{"formula": "tetragonal MgPd₆In", "sg": "I4mm", "xc": "DFT (r2SCAN)", "Fermi-level density of states [per eV per atom]": 0.76}
{"formula": "tetragonal Y₅ZnIn₄", "sg": "P4/mmm", "xc": "DFT (r2SCAN)", "Fermi-level density of states [per eV per atom]": 0.41}
{"formula": "hexagonal LaAg₂Al", "sg": "P6₃/mmc", "xc": "DFT (r2SCAN)", "Fermi-level density of states [per eV per atom]": 1.01}
{"formula": "orthorhombic Mn₃CoRh₂As₃", "sg": "Amm2", "xc": "DFT (r2SCAN)", "Fermi-level density of states [per eV per atom]": 0.57}
{"formula": "tetragonal Fe₄CoB₂P", "sg": "I4/mcm", "xc": "DFT (r2SCAN)", "Fermi-level density of states [per eV per atom]": 0.79}
{"formula": "tetragonal Ca₂Pd₃AgAl₄", "sg": "P4̄m2", "xc": "DFT (r2SCAN)", "Fermi-level density of states [per eV per atom]": 0.48}
{"formula": "LaEuPd4P4", "sg": "P4/mmm", "xc": "DFT (r2SCAN)", "Fermi-level density of states [per eV per atom]": 0.45}
{"formula": "orthorhombic Am₄O₃Br₄", "sg": "Pmm2", "xc": "r2SCAN+rVV10", "Fermi-level density of states [per eV per atom]": 0.63}
{"formula": "monoclinic La₂RuZn₂", "sg": "C2/m", "xc": "DFT (r2SCAN)", "Fermi-level density of states [per eV per atom]": 0.68}
{"formula": "tetragonal Ti₂PtZn", "sg": "I4/mmm", "xc": "DFT (r2SCAN)", "Fermi-level density of states [per eV per atom]": 0.71}
{"formula": "cubic VCrMnIr", "sg": "F4̄3m", "xc": "DFT (r2SCAN)", "Fermi-level density of states [per eV per atom]": 0.60}
{"formula": "Ba2Cu5Si4", "sg": "C2/m", "xc": "DFT (r2SCAN)", "Fermi-level density of states [per eV per atom]": 0.31}
{"formula": "hexagonal Sc₄InC₂Bi", "sg": "P6̄m2", "xc": "DFT (r2SCAN)", "Fermi-level density of states [per eV per atom]": 0.38}
{"formula": "monoclinic La₆Bi₃Sb₂Se", "sg": "C2/m", "xc": "r2SCAN+rVV10", "Fermi-level density of states [per eV per atom]": 0.23}
{"formula": "cubic LiScPtAl", "sg": "F4̄3m", "xc": "DFT (r2SCAN)", "Fermi-level density of states [per eV per atom]": 0.72}
{"formula": "B2 CuZn", "xc": "DFT (r2SCAN)", "Fermi-level density of states [per eV per atom]": 0.23}